With r2SCAN, we obtain for an O atom (bonded to 1 In and 2 Ga; 3.33 Å from the defect) at an O vacancy holding one H (charge -1; as H on metal; the missing O was bonded to 1 In, 1 Ga and 1 Zn; nearest metals Ga at 1.6 Å, Zn at 1.7 Å, In at 2.5 Å, Zn at 3.2 Å and Ga at 3.2 Å) in amorphous phase of In-Ga-Zn-O with 1:2:1 cation stoichiometry (remark: such values missed their lab check; a learned potential made the glass; metals trap two of the electrons, and in HSE06 such forms are almost never as stable as charge +1) a ¹⁷O C_Q of 6.04 MHz and an electric field gradient asymmetry parameter of 0.15. Calculations on an O atom (bonded to 1 In, 1 Ga and 1 Zn at 1.82 to 2.09 Å) (the lower in coupling of 2 such) in amorphous phase of In-Ga-Zn-O with 3:1:1 cation stoichiometry (defect-free, melt-quenched sample 8) with r2SCAN with semicore states (remark: such values missed their lab check; a learned potential made the glass) yield a ¹⁷O C_Q of -3.70 MHz. Calculations on an O atom (bonded to 1 In, 1 Ga and 1 Zn; 3.25 Å from the defect) at an O vacancy (charge 0; the missing O was bonded to 1 In, 1 Ga and 2 Zn; nearest metals Zn at 1.7 Å, In at 1.7 Å, Zn at 1.8 Å, Ga at 2.4 Å and Ga at 3.6 Å) in amorphous phase of In-Ga-Zn-O with 1:4:1 cation stoichiometry with LAK on r2SCAN geometries (remark: such values missed their lab check; a learned potential made the glass) yield a ¹⁷O C_Q of 4.33 MHz. Calculations on an O atom (bonded to 1 Ga and 2 Zn; to 1 Ga and 3 Zn without the defect; 1.83 Å from the defect) at interstitial H (charge +1; as a hydroxyl; nearest metals Ga at 2.3 Å, Zn at 2.4 Å, Zn at 2.5 Å, Zn at 2.5 Å and Ga at 2.9 Å) in InGaZnO4 (amorphous, low density, 5.53 g/cm³) with LAK on r2SCAN geometries (remark: such values missed their lab check; a learned potential made the glass) yield a ¹⁷O C_Q of 4.65 MHz. With HSE06 on r2SCAN geometries, we obtain for an O atom (bonded to 3 In and 1 Zn; 3.72 Å from the defect) at two interstitial H from a split H2 (charge 0; as one H on metal and a hydroxyl; the metals nearest to either H are Zn at 1.8 Å, In at 2.0 Å, Zn at 2.5 Å, In at 2.6 Å and In at 2.6 Å) in In-Zn-O in the amorphous phase (In:Zn at. ratio 2:1) (remark: such values missed their lab check; a learned potential made the glass) a ¹⁷O C_Q of 2.08 MHz. Calculations on an O atom (bonded to 1 In and 2 Ga at 1.84 to 2.11 Å) in amorphous phase of In-Ga-Zn-O with 1:1:2 cation stoichiometry (defect-free, melt-quenched sample 7) with LAK on r2SCAN geometries (remark: such values missed their lab check; a learned potential made the glass) yield a ¹⁷O C_Q of 5.52 MHz. With r2SCAN, we obtain for an O atom (bonded to 3 Ga; 3.57 Å from the defect) at interstitial H (charge -1; as a hydroxyl; nearest metals Ga at 2.5 Å, Zn at 2.5 Å, Ga at 2.6 Å, Ga at 2.7 Å and Ga at 2.9 Å) in Ga-Zn-O in the amorphous phase (Ga:Zn at. ratio 5:1) (remark: such values missed their lab check; a learned potential made the glass; metals trap two of the electrons) a ¹⁷O C_Q of 6.10 MHz and an electric field gradient asymmetry parameter of 0.37. Calculations on an O atom (bonded to 2 In and 2 Zn; 3.97 Å from the defect) at an O vacancy with one H 4.2 Å away (charge +1; as H on metal; the missing O was bonded to 3 In and 1 Zn; the metals nearest to the vacant site are In at 2.0 Å, In at 2.3 Å, In at 2.5 Å, Zn at 2.6 Å and Zn at 2.6 Å) in amorphous In-Zn oxide (In:Zn = 1:1) with HSE06 on r2SCAN geometries (remark: such values missed their lab check; a learned potential made the glass) yield a ¹⁷O C_Q of 2.89 MHz. With HSE06 on r2SCAN geometries, we obtain for an O atom (bonded to 1 In and 2 Ga; 3.10 Å from the defect) at interstitial H (charge +1; as a hydroxyl; nearest metals Ga at 2.4 Å, In at 2.6 Å, Ga at 2.7 Å, Ga at 2.9 Å and Ga at 3.0 Å) in In-Ga-O in the amorphous phase (In:Ga at. ratio 1:5) (remark: such values missed their lab check; a learned potential made the glass) a ¹⁷O C_Q of 6.04 MHz. With r2SCAN, we obtain for an O atom (bonded to 3 Ga; 2.55 Å from the defect) at interstitial H (charge -1; as H on metal; nearest metals Ga at 1.5 Å, Ga at 2.4 Å, Ga at 2.8 Å, Ga at 3.1 Å and Ga at 3.3 Å) in amorphous phase of In-Ga-Zn-O with 2:3:1 cation stoichiometry (remark: such values missed their lab check; a learned potential made the glass; usually not the lowest form at this charge; includes a lasting rearrangement of the glass) a ¹⁷O C_Q of 4.40 MHz and an electric field gradient asymmetry parameter of 0.58. With r2SCAN, we obtain for an O atom (bonded to 1 Ga and 3 Zn; 2.72 Å from the defect) at an O vacancy holding one H (charge -1; as H on metal; the missing O was bonded to 1 Ga and 3 Zn; nearest metals Zn at 1.6 Å, Zn at 2.2 Å, Zn at 2.2 Å, Ga at 2.3 Å and Zn at 3.3 Å) in Ga-Zn-O in the amorphous phase (Ga:Zn at. ratio 1:5) (remark: such values missed their lab check; a learned potential made the glass; it may ionize in a larger cell; metals trap two of the electrons, and in HSE06 such forms are almost never as stable as charge +1; the sign means little, as η is near 1) a ¹⁷O C_Q of -3.12 MHz and an electric field gradient asymmetry parameter of 0.93. Calculations on an O atom (bonded to 3 In at 2.07 to 2.22 Å) in In-Zn-O in the amorphous phase (In:Zn at. ratio 5:1) (defect-free, melt-quenched sample 4) with LAK on r2SCAN geometries (remark: such values missed their lab check; a learned potential made the glass) yield a ¹⁷O C_Q of 5.17 MHz.